formula & space group & case & method & result & observed \\
\hline
A15 Nb3Sn & Pm-3n & spin-paired calculation & r2SCAN & density 8.85 g/cc; atomization energy per atom 5.87 eV/atom; Fermi-level density of states 1.449 per eV per atom & Nb3Sn (Cr3Si type, Pm-3n): density = 8.95 g/cm³ \\
IrSn2 & I4/mcm & - & r2SCAN & current spin polarisation (positive for majority spin) 0.0 % & - \\
B2 LiHg & - & - & r2SCAN & density 9.61 g/cc; atomization energy per atom 1.40 eV/atom; Fermi-level density of states 0.29 per eV per atom & - \\
SrPbO3 & R-3 & - & a calculation of effective masses (r2SCAN on HSE06's structure, without spin-orbit coupling) & smallest principal effective mass of holes 3.88 mₑ; highest hole effective mass in any crystal direction 5.12 mₑ; splitting between the top two valence bands at the VBM 0.15 eV; minimum interband spacing to the next-higher band over near-edge electron states 2.59 eV; smallest energy separation to the next band among states near the valence band maximum 0.00 eV & - \\